compound, case, method, remark, result
bare monoclinic HfO2(-111), "I atom (in I3Ti; bonded to Ti, and to Hf of the surface) of reacted TiI4 (split into I3Ti (on Hf and O) and I (on Hf)), coverage 0.76 per nm²", r2SCAN on r2SCAN+rVV10 geometries, other products may be lower, "Bader effective charge of iodine in the ground state -0.52 e; q_Bader(I) with the core hole (hole charge included) 0.08 e; ΔN_Bader of the adsorbate (core-hole state minus ground state, overestimates charge transfer) 0.23"
fluorinated α-Al2O3(0001) with 15.3 F/nm², "ligand transfer F* + SiCl4 → Cl* + SiFCl3, which hands Cl to a top Al atom (originally bonded to 3 O and 3 F; already with 2 Cl in place of as many F), 1.37 nm² slab cell", transition-state theory on ωB97M-V//r2SCAN+rVV10, r2SCAN+rVV10 missed its lab check on barriers; a higher saddle may lie on the way; a lower path may exist; a surface atom is also pulled from its site, "log10 of the rate per empty site in s⁻¹ for gas-phase reactant at 1 Torr crossing the barrier at 150 °C -26.1; log10 of the rate per empty site in s⁻¹ for gas-phase reactant at 1 Torr crossing the barrier at 250 °C -20.5; log10 of the rate per empty site in s⁻¹ for gas-phase reactant at 1 Torr crossing the barrier at 350 °C -16.7; log10 k (k in s⁻¹) at 150 °C, starting from the adsorbed state -19.1; log10 k (k in s⁻¹) at 250 °C, starting from the adsorbed state -12.9; log10 k (k in s⁻¹) at 350 °C, starting from the adsorbed state -8.6"
bare AlN(10-10) surface, "ordered monolayer of the thiol C11H22S (R-SH → RS* + H*, R = undec-10-enyl, H* on a surface anion), 2-molecule cell, 4.32 molecules/nm²", rev-vdW-DF2, -, N_gauche in the tails 0 per cell; average number of bonds anchoring the adsorbate to the surface 1.5 per molecule; bond length ⟨r(S_mol–Al_surf)⟩ 2.39 Å
amorphous In-Ga-Zn-O (In:Ga:Zn = 5:1:6), "In atom (bonded to 5 O; 3.81 Å from the defect) at an O vacancy holding two H (charge +2; as one H on metal and a hydroxyl; the missing O was bonded to 2 In and 1 Ga; nearest metals Ga at 1.8 Å, In at 2.3 Å, In at 2.4 Å, Zn at 3.4 Å and Zn at 3.7 Å)", HSE06 on r2SCAN geometries, "such values missed their lab check, which had only other elements; a learned potential made the glass", ¹¹⁵In C_Q 339 MHz
platinum, "vacancy–Sn defect pair (Vac_Pt–Sn_Pt), at the energy minimum of the migration path", RPBE, the same calculation in PBEsol missed its lab check, relaxation volume -2.6 Å3
amorphous oxide of Ga and Zn in the atomic ratio 1:2, "Zn atom (bonded to 4 O; to 5 O without the defect; 2.70 Å from the defect) at interstitial H (charge -1; as H on metal; nearest metals Zn at 1.7 Å, Zn at 1.8 Å, Zn at 2.7 Å, Zn at 3.0 Å and Zn at 3.3 Å)", LAK on r2SCAN geometries, such values missed their lab check; a learned potential made the glass; usually not the lowest form at this charge; includes a lasting rearrangement of the glass, ⁶⁷Zn quadrupolar coupling constant C_Q 31.1 MHz
pristine Ru(0001) slab, "band of the C-O stretch of O bonded to C and Ru (the higher in wavenumber of 2 such; one mode per cell) at the reacting site after the step W(CO)6 → W(CO)5* + CO*, 1.0 nm² per periodic cell", r2SCAN+rVV10, the product may have lower forms, average length of the bonds undergoing the stretching vibration 1.220 Å; longitudinal Cartesian force constant between the bonded atoms 57.1 eV/Å²
Au_6/RuAl(110) (clean surface), non-reacted adsorption configuration, RPBE, "the same calculation in r2SCAN+rVV10 missed its lab check; a larger cell may hold a lower, longer shape", ΔE(upright or heaped − flat-lying) 0.18 eV
amorphous oxide of Ga and Zn in the atomic ratio 5:1, "O atom (of a hydroxyl; neighbours Ga at 1.92 Å (which has 5 O), Zn at 2.04 Å (5 O); H at 0.963 Å; 0.96 Å from the defect) at interstitial H (charge -1; as a hydroxyl; nearest metals Zn at 2.5 Å, Ga at 2.5 Å, Ga at 2.5 Å, Ga at 2.6 Å and Ga at 2.8 Å)", HSE06 ΔSCF on r2SCAN geometries, "a learned potential made the glass; metals trap two of the electrons; includes a lasting rearrangement of the glass; without the cell's charged background, about 0.2 eV higher per unit of positive charge", "O 1s chemical shift in binding energy, referenced to the average of all O sites in the defect-free film 0.81 eV"
amorphous In-Ga-Zn oxide (In:Ga:Zn = 3:2:1), "O atom (bonded to 2 In, 1 Ga and 1 Zn; 2.62 Å from the defect) at an O vacancy (charge 0; the missing O was bonded to 1 In, 1 Ga and 1 Zn; nearest metals Zn at 1.5 Å, Ga at 1.7 Å, In at 2.5 Å, In at 3.1 Å and Ga at 3.4 Å)", r2SCAN meta-GGA, such values missed their lab check; a learned potential made the glass, NQCC C_Q for ¹⁷O -2.40 MHz; electric-field-gradient (EFG) asymmetry η 0.78
F-43m AlAs containing 3.4×10²⁰ cm⁻³ of S_As defects (1.56% of As sites), "periodic charge-neutral doping, pristine r2SCAN lattice constants, SOC not included", HSE06 on r2SCAN geometries, not checked against measurements, "EF relative to the CB edge (undoped host, rigid bands, equal number of added electrons) 0.224 eV; Fermi-level density of states N(EF) for the same number of electrons in rigid host bands 2.5e+21 per eV per cm³"
near-interface C_O in an a-SiO2/a-InGaZnO4 stack, 1.7 Å into the a-InGaZnO4 from interface 1, TASK, one site in one model; one charge is only metastable; the glass itself may hold the carrier; includes a wider rearrangement of the stack; an unsure charge correction; the same calculation in HSE06 missed its lab check, thermodynamic transition level ε(+4/+3) relative to the valence band maximum of amorphous InGaZnO4 2.76 eV
a-SiO2 (4.1 OH/nm²), "Zn atom (bonded to 2 O of the surface) of the adsorbed product of the step O-H* + O-Zn(OH)* → (O)2Zn* + H2O (earlier: ZnMe2 binds at O-H and loses Me as CH4, then H2O replaces the grafted group's Me with OH, releasing CH4), coverage = 0.69/nm2", r2SCAN on r2SCAN+rVV10 geometries, "one small patch, and a learned potential made the glass; the surface is metastable, as it has a lower form; the product may have lower forms", "Bader effective charge of zinc in the ground state 1.32 e; q_Bader(Zn) with the core hole (hole charge included) 1.95 e; ΔN_Bader of the adsorbate (core-hole state minus ground state, overestimates charge transfer) 0.37"
Nb substituting for Pt in free-standing monolayer 1T-PtS2, -, dielectric-dependent range-separated hybrid r2SCAN, -, highest accessible stable charge state q 1 e; lowest stable charge state -1 e
SiH3SiHSiH3 adsorbed on Si-terminated CoSi2(111) precovered with 2.7 Me-amd per nm², "1.49 nm² cell, Me-amd: N,N'-dimethylacetamidinate", optB88-vdW//rev-vdW-DF2, the same calculation in rev-vdW-DF2 missed its lab check on clean surfaces; a bond is so stretched that an adsorbate may be little more than its pieces; an adsorbed state may be short-lived; the layer has a lower arrangement that the search missed; the clean surface was searched harder than the layer; the clean surface's cell may differ in width, ΔE_ads relative to the clean surface (positive = weaker adsorption) 0.87 eV
gaseous Ti(GeH2Br)Br3, -, ωB97X-D3(BJ), -, magnitude of the dipole moment 3.14 D
"GaN(10-10), with one NH2 on each top Ga and one H on each top N, after adsorbing 2.0 HF per nm²", "reaction HF(g) → HF(surface, split or whole), 0.99 nm² cell", RPBE//r2SCAN+rVV10, not checked against measurements, "cumulative average reaction energy up to this coverage, starting from zero -1.18 eV; average reaction energy from 1.0 per nm² to this coverage -1.31 eV"
amorphous oxide of In and Zn in the atomic ratio 1:2, "O atom (bonded to 3 In and 1 Zn; 2.92 Å from the defect) at an O vacancy with two H 4.3 Å away (charge 0; as two H on metals; the missing O was bonded to 4 In; the metals nearest to the vacant site are In at 2.2 Å, In at 2.7 Å, In at 2.7 Å, In at 2.9 Å and Zn at 3.0 Å)", HSE06 on r2SCAN geometries, such values missed their lab check; a learned potential made the glass; includes a lasting rearrangement of the glass, NQCC C_Q for ¹⁷O 2.75 MHz
polar orthorhombic (Pca21) HfO2 with Ca on 3.12% of the cation sites and Ta on 6.25% of the cation sites, "σ = 0, one Hf29Ta2CaO64 SQS supercell, coherent polarization reversal with polar/spacer layer exchange", r2SCAN+rVV10, this method missed its lab check; another path to the same state is lower; real films switch at far lower fields, "forward-switching intrinsic Ec, from the steepest gradient of the energy–polarization path 15.3 MV/cm; intrinsic coercive field for backward switching, from the steepest slope of the energy path 14.4 MV/cm"
amorphous In-Zn oxide (In:Zn = 1:3), "O atom (bonded to 1 In and 4 Zn; 3.30 Å from the defect) at an O vacancy with one H 2.2 Å away (charge -1; as H on metal; the missing O was bonded to 1 In and 3 Zn; the metals nearest to the vacant site are Zn at 1.6 Å, In at 1.9 Å, Zn at 2.1 Å, Zn at 2.2 Å and Zn at 3.2 Å)", r2SCAN meta-GGA, "not checked against measurements; a learned potential made the glass; the structure isn't a minimum in HSE06; it may ionize in a larger cell; metals trap two of the electrons, and in HSE06 such forms are almost never as stable as charge +1; without the cell's charged background, about 0.2 eV higher per unit of positive charge; with the core hole its sign may differ", initial-state contribution to the O 1s binding energy shift from the average over O atoms in the defect-free film -0.03 eV; initial-state oxygen 1s core-electron binding energy minus that of the same atom without the defect 0.04 eV
amorphous In-Ga-Zn oxide (In:Ga:Zn = 4:1:1), "O atom (bonded to 2 In and 1 Zn; to 2 In, 1 Ga and 1 Zn without the defect; 3.16 Å from the defect) at interstitial H (charge +1; as a hydroxyl; nearest metals Ga at 2.7 Å, Ga at 2.7 Å, In at 2.8 Å, In at 2.8 Å and In at 3.0 Å)", r2SCAN meta-GGA, "not checked against measurements; a learned potential made the glass; without the cell's charged background, about 0.2 eV higher per unit of positive charge; with the core hole its sign may differ", initial-state contribution to the O 1s binding energy shift from the average over O atoms in the defect-free film -0.48 eV; initial-state oxygen 1s core-electron binding energy minus that of the same atom without the defect -0.47 eV
a free-standing (001) film of 6 cation layers cut from polar orthorhombic (Pca21) ZrO2, "polar axis c, 1×2 cell, with 2 × (OH⁻ added on the positive face and H⁺ added on the negative face), doped with 1 La for Zr and 1 F for O per 53 Å² cell, dopants in the outermost cation layer at the polarization's negative face", r2SCAN+rVV10, not checked against measurements; sensitive to the arrangement of H; the k-mesh can miss a band edge, ionization energy I at the face with positive polarization charge 6.74 eV; ionization energy of the negative polar surface 5.94 eV; χ (P⁺ surface) 2.66 eV; electron affinity (negative polarization face) 1.86 eV; theoretical Eg (counting any surface states) 4.09 eV
"tetragonal (P42/nmc) Hf0.5Zr0.5O2 with Gd on 6.25% of the cation sites, Si on 3.12% of the cation sites and compensating vacancies on 1.56% of the O sites", "stress-free, one quasi-random Zr15Hf14Gd2SiO63 cell", HSE06 hybrid DFT, not checked against measurements, tr(ε∞)/3 4.50
bond-breaking step that turns adsorbed CH4 into adsorbed CH3 plus hydrogen adatom on Si/Ti-terminated Ti5Si3(0001), -, rev-vdW-DF2, the program warned about an electronic state, "C-H separation at the saddle point for the dissociating bond 1.51 Å; magnitude of the TS imaginary frequency with the slab atoms held fixed 1068 cm^-1; ZPE correction to Ea,fwd -0.13 eV"